DFT results

Task: estimate the DFT (PBEsol) result for NaInZrF6 (space group P312).
Answer: formation energy -3.1 eV per atom

Q: What does PET-OMat-S (machine-learned potential) give for Hg4SSeTe2 (space group Amm2)?
A: The formation energy is -0.1 eV per atom.

Q: What does hybrid DFT (HSE06) give for CoZn₃ (space group I4/mmm) (remark: doubtful: a missing or small moment may come from starting with too little spin, or none)?
A: The formation energy is 0.2 eV per atom.

Q: What does DFT (LDA) give for K₂RuZnC₆N₆ (space group Fm3̄m) (remark: doubtful: it includes the strain energy of another functional's geometry)?
A: The formation energy is -0.1 eV per atom.

Task: estimate the hybrid DFT (HSE06) result for Mg₃ZrTi₂Pd₆ (space group Immm).
Answer: formation energy -0.7 eV per atom

Q: What does DFT (r2SCAN) give for V₃IrRh₂ (space group C2/m)?
A: The formation energy is -0.5 eV per atom.

Task: estimate the MACE-MPA-0+D3(BJ) (machine-learned potential) result for Ba₄Sn₂SeS₇ (space group P1).
Answer: formation energy -1.5 eV per atom

Experimentally, Cs2ZrBr6 (Fm-3m) has a formation enthalpy of -1665 kJ/mol (298 K).
Q: What does DFT (PBEsol) give for Cs₂ZrBr₆ (space group P3̄m1)?
A: The formation energy is -1.8 eV per atom.